Calculations on ScTiB4 (space group Pmmm, #47) with r2SCAN yield a volume of 9.2 Å³/atom.
Calculations on Sn2GeS6 (space group P-31m, #162) with HSE06+D3 yield a volume of 20.9 Å³/atom.
Calculations on LiPaO3 (space group Cmcm, #63) with r2SCAN yield a volume of 11.5 Å³/atom.
With HSE06, we obtain for chalcopyrite BeGeAs2 a volume of 19.7 Å³/atom.
Calculations on spinel magnesium gallate (space group Fd-3m, #227) with r2SCAN yield a volume of 10.4 Å³/atom.
Calculations on ordered Mg0.5Cd0.5P2 (space group Pc, #7) with r²SCAN+rVV10 yield a volume of 23.0 Å³/atom.
With PBEsol, we obtain for Ba6NiIn2 (space group P-62m, #189) a volume of 39.0 Å³/atom.
Calculations on BaMg3Al2Si2O10F2 (space group C2, #5) with HSE06 yield a volume of 12.3 Å³/atom.